Within r²SCAN on HSE06 geometries, selenium on the oxygen site (Se_O) in low quartz (SiO2) (q = -1, S = 1/2, approximately C1 symmetry) (remark: this charge is never the stable one) is found to have a spin population summed over all O atoms of 0.28 electrons, a spin population summed over all Se atoms of 0.22 electrons and a spin population summed over all Si atoms of 0.50 electrons. Within HSE06-D3(BJ)//r²SCAN+rVV10, the ligand transfer O* + TiF4 → O-TiF3* + F*, which hands F to a top Hf atom (originally bonded to 6 O) on bare m-HfO2(-111) surface (periodic surface cell, 1.31 nm² in area) (remark: not checked against measurements) is found to have an adsorption energy before reaction (negative if bound) of -2.98 eV, an energy change from the separated reactants to the product of -2.81 eV and a ΔE_rxn (separated reactants → product, most favourable site found) of -2.86 eV. Within DFT-r2SCAN, an In atom (bonded to 6 O; 2.86 Å from the defect) at interstitial H (charge +1; as a hydroxyl; nearest metals Zn at 2.4 Å, In at 2.6 Å, In at 2.9 Å, In at 3.1 Å and Ga at 3.2 Å) in InGaZnO4 (amorphous, low density, 5.24 g/cm³) (remark: not checked against measurements; a learned potential made the glass; without the cell's charged background, about 0.2 eV higher per unit of positive charge; with the core hole its sign may differ) is found to have an In 1s binding energy shift without final-state effects, relative to the In average in the defect-free film of 0.40 eV and an In 1s binding energy shift without final-state effects, relative to the same atom in the absence of the defect of 0.45 eV. the reaction of adsorbed NH3 with adsorbed F to form adsorbed NH2 and adsorbed HF on the (110) surface of CsCl-structured RuSi terminated by both Ru and Si was studied in optB88-vdW//rev-vdW-DF2 (remark: not checked against measurements), where its energy change of the surface reaction, each species adsorbed on its own equals 1.41 eV. Within a mean-field microkinetic model on rev-vdW-DF2 (worse than guessing on published processes), thermal ALD of Ru on Ru(0001) from RuOF4, then Si2H6 (doses: 10 Pa for 2 s then 100 Pa for 10 s, with 5 s purges) (remark: this model missed its lab check; some by-products' volatility is assumed; no growth of Ru, with solid SiO2 favoured; that may be false, as this functional puts deposition too far uphill; the outcome rests on a by-product's vapour pressure, which is very unsure) is found to have a net GPC (Ru, 100 °C) of 0.00 atoms/nm². C on N's site next to Mg on Si's site in β-Si3N4 (P63/m) (charge -1, on the N site with 3 Si at 1.73 Å, atom: Si with 3 N at 1.73 to 1.76 Å and 1 C at 1.82 Å, 1.8 Å from the defect) was studied in r²SCAN ΔSCF (remark: such values missed their lab check; the frozen core may make Si's shifts 10 to 20% too large), where its EB(Si 2p) − EB(Si 2p, perfect crystal) equals -0.92 eV, its initial-state contribution to the Si 2p core-level shift relative to the perfect crystal equals -0.78 eV and its final-state contribution to the Si 2p core-level shift relative to the perfect crystal equals -0.14 eV. the aqueous-phase ligand exchange [Cu(H2O)6]²⁺ + C2H2N3⁻ → [Cu(C2H2N3)(H2O)5]⁺ + H2O (ligand, in any protonation state: 1,2,4-triazole) was studied in r²SCAN-D4/SMD//B3LYP-D4 with 12 explicit outer waters (remark: the same calculation in ωB97M-V/SMD missed its lab check; the method's mean absolute error on like measurements is 1.9 log units), where its binding constant expressed as log10 K at 25 °C equals 9.0. Within binary-encounter-Bethe (BEB) theory on Hartree-Fock orbitals with an ωB97M-V threshold, gaseous InH2(OMe) (name: dihydrido(methoxo)indium) (remark: not checked against measurements) is found to have a peak total electron-impact ionisation cross-section of 9.63 Å² and an electron ionization (EI) cross-section peak energy of 80 eV. silicon (100) surface, initially bare with p(2×2) buckled dimers, with 13.5 × 10¹⁴ H atoms/cm² adsorbed (periodic surface cell, 1.18 nm² in area) was studied in r²SCAN+rVV10 (remark: a rebuilt layer, which a real surface needn't reach; from a provisional projection), where its average ICOHP of the H-Si bonds for added H coordinated to 1 Si equals -6.08 eV and its mean ICOBI per H–Si bond, added H with 1 Si neighbours equals 0.94. an isolated pair of neutral N and Sc atoms (lowest electronic state found, classical scattering by the repulsive part of the potential, by centre-of-mass energy) was studied in scalar-relativistic MP2 (remark: not checked against measurements; less sure, as one determinant describes the pair poorly), where its cross section for momentum transfer at an energy of 100 eV equals 1.97 Å². gaseous ReI (name: rhenium monoiodide) was studied in ωB97X-D3(BJ) (remark: a ground state's spin is unsure), where its zero-point energy EZP equals 0.012 eV and its vibrational frequency (harmonic) equals 190 cm-1. Within ωB97M(2) with measured sublimation enthalpies, the reaction MoO2Br2(g) + CH3OH(g) → Mo(s) + HCHO(g) + O2(g) + 2 HBr(g) (remark: the same calculation in ωB97M-V missed its lab check) is found to have a ΔH_rxn(298 K) of 5.90 eV.